DFT results

α-cristobalite SiO$_2$(101) with a single-silanol density of 4.9 nm⁻², reaction O-Si(SiCl3)(OH)2* + H2O → O-Si(OH)3* + SiHCl3 (co-reactant's ligand exchange; following O-H* + Si2Cl6 → O-Si(SiCl3)Cl2* + HCl and then O-Si(SiCl3)Cl2* + H2O → O-Si(SiCl3)Cl(OH)* + HCl and then O-Si(SiCl3)Cl(OH)* + H2O → O-Si(SiCl3)(OH)2* + HCl; the grafted Si is bonded to one O of the surface; SiCl3 = trichlorosilyl), A$_{cell}$ = 1.63 nm² / HSE06-D3(BJ)//r2SCAN+rVV10 / E$_{LUMO}$ − E$_{vac}$ of the slab after reaction, with any gaseous byproduct removed: -1.46 eV
otherwise clean GaP(110) surface, reaction AsH3(g) + CH3* → AsH2* + CH4(g) (exchange with a surface group; the molecule's H atom bonds to the surface group's C atom, and the rest of the molecule stays on the surface) at a surface Ga atom, H adsorbed on a neighboring P atom, simulation cell of 1.25 nm² / r2SCAN+rVV10 (remark: its k-points omit Γ, so the gap may be too wide) / E$_{LUMO}$ − E$_{vac}$ of the slab after reaction, with any gaseous byproduct removed: -3.87 eV
2×1-reconstructed Si(100) surface with each dimer atom capped by a single hydrogen atom, reaction Si-H* + SiH2Me2 → Si-SiHMe2* + H2 (ligand exchange on a hydrogen-ended surface), A$_{cell}$ = 1.18 nm² / r2SCAN+rVV10 (remark: its k-points omit Γ, so the gap may be too wide) / E$_{LUMO}$ − E$_{vac}$ of the slab after reaction, with any gaseous byproduct removed: -3.27 eV
hydroxylated monoclinic ZrO$_2$($\bar{1}$11), with 4.5 bridging OH per nm², reaction O-Zr(NMe2)3* → O-ZrH(NMe2)2* + MeN=CH2 (β-hydride elimination; following O-H* + Zr(NMe2)4 → O-Zr(NMe2)3* + HNMe2; the grafted Zr is bonded to two O of the surface), A$_{cell}$ = 1.33 nm² / HSE06-D3(BJ)//r2SCAN+rVV10 / E$_{LUMO}$ − E$_{vac}$ of the slab after reaction, with any gaseous byproduct removed: -2.06 eV